Simulation summary

## dissociation of adsorbed Ru(cyclo[C(CHCH₃)CHCHCHCHCH]) into Ru* and cyclo[C(CHCH₃)CHCHCHCHCH]* on Ru(0001)
rev-vdW-DF2 results
remark: this method puts whole depositions too far uphill
reaction energy at infinite separation of the adsorbed species: -0.45 eV

## aqueous conversion of [Ce(C3H3O4)(H2O)7]²⁺ (capped square antiprismatic, doublet, ligand bound by 2 carboxyl O, protonated at carboxyl O) to [Ce(C3H3O4)(H2O)7]²⁺ (square antiprismatic, doublet, ligand bound by 1 carboxyl O, protonated at carboxyl O), ligand, in any protonation state: malonate
LC-ωPBE-D3(BJ)/SMD//B3LYP-D4 with no outer waters results
remark: not checked against measurements
standard Gibbs free energy change at 25 °C: 2.7 kJ/mol

## t-phase ZrO₂ (space group P42/nmc) with 12.5 cation% La and 12.5 cation% Ta, stress-free, one quasi-random Zr24La4Ta4O64 cell
r²SCAN results
remark: not checked against measurements
shortest pseudocubic lattice parameter: 5.172 angstrom
intermediate pseudocubic lattice parameter: 5.182 angstrom
largest of the three pseudocubic cell lengths: 5.265 angstrom

## β-Si3N4(0001) with 6.0 NH2 and 6.0 NH per nm², band of the antisymmetric N-H stretch of weakly hydrogen-bonded NH2 bonded to Si (one mode per cell) at the reacting site after the step N-H* + SiMe3Cl → N-SiMe2Cl* + CH4, 1.5 nm² cell
rev-vdW-DF2 results
remark: such values missed their lab check in r2SCAN+rVV10; the product may have lower forms
harmonic vibrational wavenumber ν̃: 3472 cm-1

## indium zinc oxide (amorphous, 1 In per 3 Zn), Zn atom (neighbours O at 1.97, 2.02 and 2.07 Å; H at 1.66 Å; nearest metal Zn at 2.60 Å; 1.66 Å from the defect) at interstitial H (charge -1; as H on metal; nearest metals Zn at 1.7 Å, Zn at 1.7 Å, Zn at 2.9 Å, In at 2.9 Å and Zn at 3.1 Å)
LAK on r²SCAN geometries results
remark: such values missed their lab check; a learned potential made the glass; usually not the lowest form at this charge
⁶⁷Zn quadrupole coupling constant (C_Q): 16.6 MHz
asymmetry parameter of the nuclear quadrupole interaction: 0.50

## wurtzite AlN (P63mc), O on N's site next to Si on Al's site, charge 0, atom: Al with 1 O at 1.81 Å and 3 N at 1.89 to 1.91 Å, 1.8 Å from the defect
r²SCAN results
ground-state q_Bader(Al): 2.41 e
Δq_Bader(Al) relative to the pristine bulk: 0.01 e

## rock-salt MgO supercell with 4 of its 16 Mg atoms replaced by Be, one quasi-random cell, (111) film at -1% biaxial strain, space group P1, pseudocubic axes a ≤ b ≤ c
PBEsol on r²SCAN+rVV10 geometries results
remark: not checked against measurements; for one orientation of the dopants
average Born effective charge of Be along the a axis: 1.87 e
mean Born effective charge Z*_bb of Be: 1.89 e
mean Be Born charge Z* parallel to the c axis: 1.85 e
average Born effective charge of Mg along the a axis: 1.97 e
mean Born effective charge Z*_bb of Mg: 1.97 e
mean Mg Born charge Z* parallel to the c axis: 1.98 e

## ferroelectric LiNbO₃ (R3c), H_O
HSE results
shortest H–O separation, defect charge +3: 0.98 angstrom
displacement of H from the lattice site in charge state +3: 2.94 angstrom
shortest H–Nb separation, defect charge +1: 2.02 angstrom
displacement of H from the lattice site in charge state +1: 0.08 angstrom
shortest H–Nb separation, defect charge 0: 1.98 angstrom
displacement of H from the lattice site in charge state 0: 0.08 angstrom

## wurtzite AlN with Sr on 25% of the cation sites and Ti on 25% of the cation sites, stress-free, one quasi-random Al24Sr12Ti12N48 cell
GGA-PBEsol results
remark: not checked against measurements
a-axis lattice parameter: 3.373 angstrom
unit-cell dimension along the c axis: 5.220 angstrom

## ZnInGaO₄ (R3m), Ag_Zn
r²SCAN results
shortest Ag–O separation, defect charge +1: 2.00 angstrom
displacement of Ag from the lattice site in charge state +1: 0.15 angstrom
shortest Ag–O separation, defect charge 0: 2.08 angstrom
displacement of Ag from the lattice site in charge state 0: 0.08 angstrom
shortest Ag–O separation, defect charge -1: 2.16 angstrom
displacement of Ag from the lattice site in charge state -1: 0.30 angstrom

## α-cristobalite SiO2(101) with 4.9 single silanols per nm², reaction O-H* + SiH2(NEt2)2 → O-SiH(NEt2)2* + H2 (first ligand exchange), 1.63 nm² cell
r²SCAN+rVV10 results
remark: this method missed its lab check on barriers
activation energy E_a measured from the adsorbed state: 1.40 eV
TS energy relative to isolated reactants: 0.38 eV
reverse barrier from the adsorbed products: 2.23 eV
overall energy barrier including desorption (largest rise from any state to a subsequent one): 1.40 eV

## TaAs (I41md), free-standing 1.01 nm diameter [100] nanowire, 16 atoms per repeat, as Ta8As8
r²SCAN results
remark: partly reconstructed from the ideal cut
mean change in bond length after relaxation, relative to the as-cut structure: 3.2 %
maximum transverse internuclear separation d_max in the wire: 9.9 angstrom

## dissociative (e,2e) reaction of gas-phase WH₂F₃ leading to neutral WHF₃ and the H⁺ ion
PBE0-D3(BJ)//ωB97X-D3(BJ) results
remark: not checked against measurements
thermochemical reaction threshold ΔE(0 K): 15.74 eV

## CH3CHCH2 adsorbed on Al/Co-terminated CoAl(110)
optB88-vdW//rev-vdW-DF2 results
remark: the same calculation in rev-vdW-DF2 missed its lab check
adsorbate binding energy (negative = attractive): -1.25 eV
formation energy ΔE_f with respect to gaseous CH₄ and H₂: 1.55 eV

## gaseous SnH2Me2⁻, doublet, anion of: dihydridodimethyltin
ωB97X-D3(BJ) results
remark: the ion is at best metastable
zero point energy (ZPE): 2.191 eV

## Al_Te in free-standing monolayer 2H-MoTe₂
HSE results
remark: a lower bound, as the guest's own compounds aren't counted; not checked against measurements
formation energy of the neutral defect, Mo-rich, relative to face-centred cubic Al: 1.74 eV
formation energy of the neutral defect, Te-rich, relative to face-centred cubic Al: 2.24 eV

## As dangling-bond defect (two As–Ga back bonds, one As–In) after H addition, in the interfacial region of Al₂O₃ on In₀.₅Ga₀.₅As(110), 0.6 Å into the In0.5Ga0.5As from interface 1, the upper (110) face of In0.5Ga0.5As against Al2O3
r²SCAN results
remark: one site in one model; this method missed its lab check
As-H bond length, charge state 0: 1.516 angstrom
harmonic As-H stretch wavenumber, charge state 0: 2171 cm-1
anharmonic As-H stretch wavenumber, charge state 0: 2107 cm-1
harmonic As–D stretching frequency, charge state 0: 1546 cm-1
anharmonic As-D stretch wavenumber at charge state 0: 1513 cm-1

## TiN(111), with a full layer of NH in the places of the next N, reaction N-H* + HfCl4 → N-HfCl3* + HCl (first ligand exchange), 0.93 nm² cell
r²SCAN+rVV10 results
remark: this method missed its lab check on barriers
E_a from the adsorbed state: 0.41 eV
E_TS relative to separated reactants: -1.14 eV
reverse barrier from the adsorbed products: 0.50 eV
overall energy barrier including desorption (largest rise from any state to a later one): 0.44 eV

## the gas-phase dissociative electron attachment e⁻ + Ti(NH2)3 → Ti(NH2)2⁻ + NH2
r²SCAN-D4//ωB97X-D3(BJ) results
remark: not checked against measurements
thermochemical reaction threshold ΔE(0 K): 3.74 eV

## the gas-phase dissociative electron attachment e⁻ + SiEtCl → SiCl + C2H5⁻
PBE0-D3(BJ)//ωB97X-D3(BJ) results
remark: not checked against measurements
thermochemical reaction threshold ΔE(0 K): 3.23 eV

## amorphous oxide with a metal composition of In:Ga:Zn = 1:3:2, O atom (bonded to 1 In and 2 Zn; 4.00 Å from the defect) at interstitial H (charge +1; as a hydroxyl; nearest metals Ga at 2.5 Å, In at 2.6 Å, Zn at 2.7 Å, Ga at 2.9 Å and Ga at 3.3 Å)
r²SCAN results
remark: not checked against measurements; a learned potential made the glass; without the cell's charged background, about 0.2 eV higher per unit of positive charge; with the core hole its sign may differ
O 1s binding energy shift without final-state effects, relative to the O average in the defect-free film: -0.92 eV
initial-state chemical shift of the O 1s XPS binding energy from the same atom's defect-free value: 0.04 eV

## non-crystalline SiOCN with 11 atom % H (represented by Si₄₀O₄₀N₁₈C₁₀H₁₄), reaction Si-C + NH3 → Si-NH2 + H-C of one molecule with one Si-C bond, mean over 3 typical bonds
r²SCAN on r²SCAN+rVV10 geometries results
remark: the same calculation in r2SCAN+rVV10 missed its lab check on reaction energies; the glass is a bond-switching model
product-state energy with the free molecule plus empty glass as the zero of energy (negative = more stable): 0.85 eV

## dissociative (e,2e) reaction of gas-phase SnH₂F₂ leading to neutral SnHF₂ and the H⁺ ion
ωB97M-V//ωB97X-D3(BJ) results
remark: not checked against measurements
thermochemical reaction threshold ΔE(0 K): 16.53 eV

## diamond cubic Si, Hᵢ–Nᵢ center, charge 0
r²SCAN results
remark: such values missed their lab check; one k-point can split like atoms by about 0.3 eV; the frozen core may make Si's shifts 10 to 20% too large
mean initial-state Si 2p binding energy shift of 2 atoms at 3.5 Å from the defect centre, relative to the pristine crystal: 0.07 eV
mean initial-state Si 2p binding energy shift of 2 atoms at 3.7 Å from the defect centre, relative to the pristine crystal: 0.06 eV
mean initial-state Si 2p binding energy shift of 2 atoms at 3.8 Å from the defect centre, relative to the pristine crystal: -0.10 eV
initial-state ΔBE(Si 2p) vs. defect-free crystal (single atom at r = 4.7 Å from defect center): -0.14 eV
initial-state ΔBE(Si 2p) vs. defect-free crystal (single atom at r = 4.8 Å from defect center): -0.15 eV

## amorphous oxide with a metal composition of In:Ga:Zn = 4:1:1, H atom (neighbours In at 1.87 Å (which has 5 O), In at 2.23 Å (5 O), In at 2.25 Å (4 O); nearest O at 2.52 and 2.59 Å) at an O vacancy holding one H (charge -1; as H on metal; the missing O was bonded to 4 In; nearest metals In at 1.8 Å, In at 2.0 Å, In at 2.6 Å, In at 2.8 Å and In at 3.4 Å)
LAK on r²SCAN geometries results
remark: such values missed their lab check, which had only other elements; a learned potential made the glass; it may ionize in a larger cell; metals trap two of the electrons, and in HSE06 such forms are almost never as stable as charge +1
quadrupolar coupling C_Q(²H): 0.030 MHz
asymmetry parameter of the nuclear quadrupole interaction: 0.54

## the reactant complex of the gas-phase ligand exchange Rh(CH2CHCH2)3 + Al(CH3)3 → Rh(CH2CHCH2)2(CH3) + Al(CH2CHCH2)(CH3)2, singlet
ωB97X-D3(BJ) results
Rh-C internuclear distance for the bond broken in going from reactants to products: 2.17 angstrom
MBO(Rh–C) for the bond broken during the reaction: 1.80
Al-C internuclear distance for the bond broken in going from reactants to products: 1.99 angstrom
MBO(Al–C) for the bond broken during the reaction: 1.08
separation of the rhodium and carbon atoms between which the reaction forms a bond: 3.91 angstrom
MBO of the Rh–C bond that forms in the reaction: 0.00

## gaseous YEtCl2, name: dichloro(ethyl)yttrium
ωB97M-V without VV10//ωB97X-D3(BJ) results
remark: not checked against measurements
mean static electronic polarisability: 13.6 Å^3

## SnO2 (P42/mnm) with Cl on 2.08% of the O sites (1.1×10²¹ cm⁻³), periodic array of neutral dopants, at the undoped r2SCAN lattice, site symmetry mm2, no spin-orbit coupling
HSE06 on r²SCAN geometries results
remark: not checked against measurements; another form is close in energy, and other methods may prefer it
zone-folding-corrected Fermi velocity ratio v_F(doped)/v_F(undoped band): 1.02
retained spectral weight (unfolded band, Fermi surface): 97 %
Cl band character at E_F: 1.4 %
band weight on replaced host atom (undoped, at FS): 0.9 %

## O at an interstitial site in amorphous In-Ga-Zn oxide (In:Ga:Zn = 1:3:6 at. ratio), at a site where it rests at charge 0 as a peroxide ion, with O bonded to Ga at 1.92 Å, Zn at 2.13 Å, Zn at 2.19 Å, and O bonded to Zn at 2.08 Å, Ga at 2.08 Å
DD-PBE0 results
remark: a learned potential made the glass; not checked against measurements, and a related check on crystals missed; a single hole may be bound too weakly; one site in one model; includes a lasting rearrangement of the glass; a lower form of another sort isn't counted
(-1/-2) level's depth below the conduction band minimum: 2.26 eV
(-1/-2) level relative to the valence band maximum: 1.39 eV

## elementary step Ru(C₂H₅)F₄* + * → RuF₄* + C₂H₅* on Al-terminated RuAl(100)
rev-vdW-DF2 results
remark: this method missed its lab check; only an estimate, as no saddle converged
forward activation barrier from the adsorbed reactant: 1.77 eV

## lutetium adatom on the aluminum/lutetium-terminated (111) face of L1_2-ordered Al₃Lu, ideal cut
PBEsol + transition-state theory with r²SCAN vibrations results
remark: the same calculation in r2SCAN missed its lab check on pure metals' adatoms; this ideal face wouldn't be stable in equilibrium
log10 of the defect diffusion coefficient in cm²/s at 300 °C: -5.6
decimal logarithm of the thickness-weighted surface mass diffusivity δD in cm³/s at 100 °C in the stoichiometric crystal: -34.7
decimal logarithm of the thickness-weighted surface mass diffusivity δD in cm³/s at 300 °C in the stoichiometric crystal: -25.9
decimal logarithm of the thickness-weighted surface mass diffusivity δD in cm³/s at 400 °C in the stoichiometric crystal: -23.5

## substitutional N at the O site in a-InGaZnO with In:Ga:Zn = 2:2:1, at an O site originally bonded to In at 2.05 Å, In at 2.07 Å, In at 2.14 Å, Fermi level at the conduction band minimum, against ½N2 and ½O2
DD-PBE0 results
remark: a learned potential made the glass; not checked against measurements, and a related check on crystals missed; a single hole may be bound too weakly; one site in one model
formation energy of the defect in the 0 charge state: 4.70 eV